Simulation summary

| Crystal | Space group | System | Method | Remark | 300 K lattice thermal conductivity at a defect density of 1E17 cm-3 [W m-1 K-1] | Lattice thermal conductivity at 300 K for a defect concentration of 1 × 10¹⁸ cm⁻³ [W m-1 K-1] | Lattice thermal conductivity (LTC) with 1 × 10^19 defects/cm^3 at T = 300 K [W m-1 K-1] | Lattice thermal conductivity (LTC) with 1 × 10^20 defects/cm^3 at T = 300 K [W m-1 K-1] | Lattice thermal conductivity at 300 K for a defect concentration of 1 × 10²¹ cm⁻³ [W m-1 K-1] |
|---|---|---|---|---|---|---|---|---|---|
| BN | F-43m | Si on N's site, charge -1, no free-carrier scattering | r²SCAN + T-matrix and Boltzmann transport | this method missed its lab check on dopants that give free carriers; the defect's scattering is probably a little low | 813 | 802 | 723 | 480 | 228 |